Task: estimate the LAK on r2SCAN geometries result for an In atom (bonded to 5 O; to 4 O without the defect; 3.93 Å from the defect) at interstitial H (charge -1; as H on metal; nearest metals Zn at 1.6 Å, Zn at 1.7 Å, Zn at 2.8 Å, Zn at 3.1 Å and Zn at 3.2 Å) in a-In-Zn-O (cation ratio In:Zn = 1:3) (remark: such values missed their lab check, which had only other elements; a learned potential made the glass; usually not the lowest form at this charge; includes a lasting rearrangement of the glass).
Answer: QCC C_Q for In-115 -213 MHz